Simulation summary

Compound & Symmetry & Case & Method & Remark & Energy barrier for NH$_{3}$(ads) dissociation from a machine learning force field (MLFF), with structures optimised by the same model [eV] & Transition-state energy for NH$_{3}$ dissociation (MLIP energies and geometries) [eV] \\
\hline
ScS & P63/mmc & (10-10) surface & PET-MAD, on structures that it relaxed and DFT didn't & on (10−10), nearest to Sc & 0.91 & -0.34 \\